Crystal	Symmetry	Theory	Result
Pd1 Sc1 Sn1	P6$_3$mc	GGA-PBEsol	Hill shear modulus 35.07 GPa; Young's modulus E in the Hill approximation 93.92 GPa; elastic stiffness constant C$_{11}$ 193.5 GPa; elastic stiffness constant C$_{12}$ 126.4 GPa; elastic stiffness constant C$_{13}$ 74.65 GPa; elastic stiffness constant C$_{33}$ 81.72 GPa
LaCu2Al	R-3m	PET-MAD-S 1.6 (machine-learned potential)	Hill shear modulus 34.74 GPa; Young's modulus E in the Hill approximation 92.05 GPa; elastic stiffness constant C$_{11}$ 146.2 GPa; elastic stiffness constant C$_{12}$ 58.20 GPa; elastic stiffness constant C$_{13}$ 62.07 GPa; elastic stiffness constant C$_{33}$ 130.7 GPa
Al1 C2 Ta2 Zr1	P6$_3$/mmc	PET-OMAD-S (machine-learned potential)	Hill shear modulus 122.0 GPa; Young's modulus E in the Hill approximation 299.8 GPa; elastic stiffness constant C$_{11}$ 327.2 GPa; elastic stiffness constant C$_{12}$ 99.19 GPa; elastic stiffness constant C$_{13}$ 122.0 GPa; elastic stiffness constant C$_{33}$ 316.3 GPa
H2 Rb1 Si1	C2	MACE-MPA-0 (machine-learned potential)	Hill shear modulus 5.46 GPa; Young's modulus E in the Hill approximation 14.16 GPa; VRH Poisson's ratio 0.296; polycrystalline P-wave velocity 2.989 km s⁻¹; transverse elastic wave velocity in the polycrystal 1.607 km s⁻¹; Debye characteristic temperature from elastic data 188.7 K